Computed values

At the HSE06 on r2SCAN geometries level, an O atom (bonded to 1 In, 2 Ga and 1 Zn; 3.95 Å from the defect) at interstitial H (charge -1; as a hydroxyl; nearest metals Ga at 2.6 Å, Zn at 2.6 Å, Zn at 2.8 Å, In at 2.9 Å and In at 3.1 Å) in non-crystalline InGaZnO₄ (remark: such values missed their lab check; a learned potential made the glass; metals trap two of the electrons, and in HSE06 such forms are almost never as stable as charge +1) shows a C_Q(¹⁷O) of -2.48 MHz.
At the r2SCAN meta-GGA level, an O atom (bonded to 2 In and 1 Ga at 1.85 to 2.21 Å) in amorphous indium gallium oxide with an atomic In:Ga ratio of 3:1 (defect-free, melt-quenched sample 1) (remark: such values missed their lab check; a learned potential made the glass) shows a C_Q(¹⁷O) of 4.38 MHz and a quadrupolar asymmetry of 0.08.
According to HSE06 on r2SCAN geometries, an O atom (bonded to 4 Zn; 2.91 Å from the defect) at interstitial H (charge -1; as H on metal; nearest metals Zn at 1.6 Å, In at 2.0 Å, Zn at 3.0 Å, Ga at 3.1 Å and Zn at 3.2 Å) in amorphous In-Ga-Zn oxide (In:Ga:Zn = 5:1:6) (remark: such values missed their lab check; a learned potential made the glass; usually not the lowest form at this charge) has a C_Q(¹⁷O) of -2.14 MHz.
At the LAK on r2SCAN geometries level, an O atom (bonded to 4 In; 3.67 Å from the defect) at interstitial H (charge +1; as a hydroxyl; nearest metals Ga at 2.4 Å, In at 2.6 Å, In at 2.9 Å, In at 3.1 Å and In at 3.3 Å) in amorphous oxide with a metal composition of In:Ga:Zn = 10:1:1 (remark: such values missed their lab check; a learned potential made the glass; includes a lasting rearrangement of the glass) shows a C_Q(¹⁷O) of -2.73 MHz.
According to LAK on r2SCAN geometries, an O atom (bonded to 4 In; 3.98 Å from the defect) at an O vacancy (charge +2; the missing O was bonded to 3 In; nearest metals In at 1.9 Å, In at 2.1 Å, In at 2.6 Å, Zn at 2.9 Å and Zn at 3.3 Å) in amorphous indium zinc oxide with an atomic In:Zn ratio of 1:1 (remark: such values missed their lab check; a learned potential made the glass) has a C_Q(¹⁷O) of 1.54 MHz.
At the HSE06 on r2SCAN geometries level, an O atom (bonded to 2 In and 1 Ga at 1.83 to 2.12 Å) in amorphous In-Ga-Zn oxide (In:Ga:Zn = 3:1:1) (defect-free, quenched sample 3) (remark: such values missed their lab check; a learned potential made the glass) shows a C_Q(¹⁷O) of 4.75 MHz.
At the r2SCAN meta-GGA level, an O atom (bonded to 4 In; 3.07 Å from the defect) at interstitial H (charge +1; as a hydroxyl; nearest metals In at 2.5 Å, In at 2.7 Å, In at 2.8 Å, In at 2.8 Å and In at 2.9 Å) in amorphous indium zinc oxide with an atomic In:Zn ratio of 5:1 (remark: such values missed their lab check; a learned potential made the glass) shows a C_Q(¹⁷O) of -2.25 MHz and a quadrupolar asymmetry of 0.56.
According to HSE06 on r2SCAN geometries, an O atom (bonded to 2 Ga and 2 Zn; 2.68 Å from the defect) at an O vacancy holding two H (charge +2; as one H on metal and a hydroxyl; the missing O was bonded to 1 In, 1 Ga and 2 Zn; nearest metals Ga at 1.9 Å, Zn at 2.0 Å, Zn at 2.2 Å, In at 3.1 Å and Ga at 3.5 Å) in amorphous In-Ga-Zn oxide (In:Ga:Zn = 1:3:6) (remark: such values missed their lab check; a learned potential made the glass) has a C_Q(¹⁷O) of -3.32 MHz.
According to LAK on r2SCAN geometries, an O atom (bonded to 1 Ga and 3 Zn; to 4 Zn without the defect; 3.45 Å from the defect) at interstitial H (charge +1; as a hydroxyl; nearest metals Ga at 2.5 Å, Zn at 2.7 Å, In at 2.8 Å, Ga at 3.4 Å and Ga at 3.4 Å) in amorphous In-Ga-Zn oxide (In:Ga:Zn = 1:3:2) (remark: such values missed their lab check; a learned potential made the glass) has a C_Q(¹⁷O) of 4.75 MHz.
At the HSE06 on r2SCAN geometries level, an O atom (bonded to 1 In and 3 Zn at 1.90 to 2.16 Å) in amorphous oxide with a metal composition of In:Ga:Zn = 2:1:3 (defect-free, melt-quenched sample 2) (remark: such values missed their lab check; a learned potential made the glass) shows a C_Q(¹⁷O) of 3.53 MHz.